We ran ensemble Monte Carlo (on r2SCAN's valleys corrected by HSE06) on tetragonal LiBO₂ (bands: hse06, direction: fastest, kelvin: 300, field: 100, length: 50) and found that its mean velocity of electrons over their first 50 nm at 100 kV/cm is 0.97 10⁷ cm/s and its electron mobility along the field by Monte Carlo is 220 cm²/(V s). We ran ensemble Monte Carlo (on r2SCAN's valleys corrected by HSE06) on Cd₂GaAsS₂ (Cmc2₁) (bands: hse06, direction: fastest, kelvin: 300, field: 100, length: 50) and found that its mean velocity of electrons over their first 50 nm at 100 kV/cm is 3.78 10⁷ cm/s and its electron mobility along the field by Monte Carlo is 1400 cm²/(V s). We ran ensemble Monte Carlo (on r2SCAN's valleys corrected by HSE06, with an input set by hand) on InAlSe₃ (Cm) (bands: hse06, direction: fastest, kelvin: 300, field: 100, length: 50, height: 0.8) (remark: with an input chosen by hand) and found that its mean velocity of electrons over their first 50 nm at 100 kV/cm is 2.39 10⁷ cm/s and its electron mobility along the field by Monte Carlo is 430 cm²/(V s). When CuHgZnAlTe4 (I-4) (bands: hse06, direction: fastest, kelvin: 300, field: 100, length: 50) is calculated with ensemble Monte Carlo (on r2SCAN's valleys corrected by HSE06), the mean velocity of electrons over their first 50 nm at 100 kV/cm is 3.22 10⁷ cm/s and the electron mobility along the field by Monte Carlo is 1700 cm²/(V s). When Ag2ZnSnS4 (I-4) (bands: hse06, direction: fastest, kelvin: 300, field: 100, length: 50) is calculated with ensemble Monte Carlo (on r2SCAN's valleys corrected by HSE06), the mean velocity of electrons over their first 50 nm at 100 kV/cm is 2.61 10⁷ cm/s and the electron mobility along the field by Monte Carlo is 740 cm²/(V s). When Li₂MgSe₂ (R3m) (bands: hse06, direction: fastest, kelvin: 300, field: 100, length: 50) is calculated with ensemble Monte Carlo (on r2SCAN's valleys corrected by HSE06), the mean velocity of electrons over their first 50 nm at 100 kV/cm is 1.15 10⁷ cm/s and the electron mobility along the field by Monte Carlo is 170 cm²/(V s). We ran ensemble Monte Carlo (on r2SCAN's valleys corrected by HSE06) on CuHgCdAlTe₄ (I-4) (bands: hse06, direction: fastest, kelvin: 300, field: 100, length: 50) and found that its mean velocity of electrons over their first 50 nm at 100 kV/cm is 4.04 10⁷ cm/s and its electron mobility along the field by Monte Carlo is 1500 cm²/(V s). When CuMgCdInTe₄ (I-4) (bands: hse06, direction: fastest, kelvin: 300, field: 100, length: 50) is calculated with ensemble Monte Carlo (on r2SCAN's valleys corrected by HSE06), the mean velocity of electrons over their first 50 nm at 100 kV/cm is 2.50 10⁷ cm/s and the electron mobility along the field by Monte Carlo is 1200 cm²/(V s). We ran ensemble Monte Carlo (on r2SCAN's valleys corrected by HSE06) on Ag₂SiS₃ (Cmc2₁) (bands: hse06, direction: fastest, kelvin: 300, field: 100, length: 50) and found that its mean velocity of electrons over their first 50 nm at 100 kV/cm is 1.99 10⁷ cm/s and its electron mobility along the field by Monte Carlo is 390 cm²/(V s). We ran ensemble Monte Carlo (on r2SCAN's valleys corrected by HSE06, with an input set by hand) on AgHg₂GaS₄ (I-42m) (bands: hse06, direction: fastest, kelvin: 300, field: 100, length: 50, alpha: 0.98) (remark: with an input chosen by hand) and found that its mean velocity of electrons over their first 50 nm at 100 kV/cm is 3.46 10⁷ cm/s and its electron mobility along the field by Monte Carlo is 660 cm²/(V s). When LiIn₂AsS₂ (I-4m2) (bands: hse06, direction: fastest, kelvin: 300, field: 100, length: 50, mass: 0.085, alpha: 1.36) is calculated with ensemble Monte Carlo (on r2SCAN's valleys corrected by HSE06, with an input set by hand) (remark: with an input chosen by hand), the mean velocity of electrons over their first 50 nm at 100 kV/cm is 3.94 10⁷ cm/s and the electron mobility along the field by Monte Carlo is 1400 cm²/(V s). When Hg₂Zn₃Se₅ (C2) (bands: hse06, direction: fastest, kelvin: 300, field: 100, length: 50) is calculated with ensemble Monte Carlo (on r2SCAN's valleys corrected by HSE06), the mean velocity of electrons over their first 50 nm at 100 kV/cm is 4.32 10⁷ cm/s and the electron mobility along the field by Monte Carlo is 1300 cm²/(V s). We ran ensemble Monte Carlo (on r2SCAN's valleys corrected by HSE06) on AgGa₂AsS₂ (Cmc2₁) and found that its mean velocity of electrons over their first 50 nm at 100 kV/cm is 3.43 10⁷ cm/s and its drift velocity of electrons at 100 kV/cm is 1.12 10⁷ cm/s. When LiInSe₂ (Fd-3m) (bands: hse06, direction: fastest, kelvin: 300, field: 100, length: 50) is calculated with ensemble Monte Carlo (on r2SCAN's valleys corrected by HSE06), the mean velocity of electrons over their first 50 nm at 100 kV/cm is 0.66 10⁷ cm/s and the electron mobility along the field by Monte Carlo is 86 cm²/(V s). We ran ensemble Monte Carlo (on r2SCAN's valleys corrected by HSE06) on ZnIn₂Se₃ (R3m) (bands: hse06, direction: fastest, kelvin: 300, field: 100, length: 50) and found that its mean velocity of electrons over their first 50 nm at 100 kV/cm is 2.32 10⁷ cm/s and its electron mobility along the field by Monte Carlo is 810 cm²/(V s). We ran ensemble Monte Carlo (on r2SCAN's valleys corrected by HSE06) on Li₅MgZnAs₃ (P6₃mc) and found that its mean velocity of electrons over their first 50 nm at 100 kV/cm is 1.46 10⁷ cm/s and its drift velocity of electrons at 100 kV/cm is 0.84 10⁷ cm/s. When Mg₃Si₂Te₆ (R-3) (bands: hse06, direction: fastest, kelvin: 300, field: 100, length: 50) is calculated with ensemble Monte Carlo (on r2SCAN's valleys corrected by HSE06), the mean velocity of electrons over their first 50 nm at 100 kV/cm is 1.96 10⁷ cm/s and the electron mobility along the field by Monte Carlo is 360 cm²/(V s). When AgAlSnSe₄ (I-4) (bands: hse06, direction: fastest, kelvin: 300, field: 100, length: 50) is calculated with ensemble Monte Carlo (on r2SCAN's valleys corrected by HSE06), the mean velocity of electrons over their first 50 nm at 100 kV/cm is 1.65 10⁷ cm/s and the electron mobility along the field by Monte Carlo is 580 cm²/(V s). When SiS₂ (P4₂/nmc) (bands: hse06, direction: fastest, kelvin: 300, field: 100, length: 50) is calculated with ensemble Monte Carlo (on r2SCAN's valleys corrected by HSE06), the mean velocity of electrons over their first 50 nm at 100 kV/cm is 1.32 10⁷ cm/s and the electron mobility along the field by Monte Carlo is 280 cm²/(V s). When CdZn₃Se₄ (P6₃mc) (bands: hse06, direction: fastest, kelvin: 300, field: 100, length: 50) is calculated with ensemble Monte Carlo (on r2SCAN's valleys corrected by HSE06), the mean velocity of electrons over their first 50 nm at 100 kV/cm is 3.65 10⁷ cm/s and the electron mobility along the field by Monte Carlo is 950 cm²/(V s). When NaLaCd₂Te₂S₂ (R-3m) (bands: hse06, direction: fastest, kelvin: 300, field: 100, length: 50) is calculated with ensemble Monte Carlo (on r2SCAN's valleys corrected by HSE06), the mean velocity of electrons over their first 50 nm at 100 kV/cm is 0.80 10⁷ cm/s and the electron mobility along the field by Monte Carlo is 310 cm²/(V s). When CdZn₂Se₃ (Cmc2₁) (bands: hse06, direction: fastest, kelvin: 300, field: 100, length: 50) is calculated with ensemble Monte Carlo (on r2SCAN's valleys corrected by HSE06), the mean velocity of electrons over their first 50 nm at 100 kV/cm is 3.62 10⁷ cm/s and the electron mobility along the field by Monte Carlo is 890 cm²/(V s).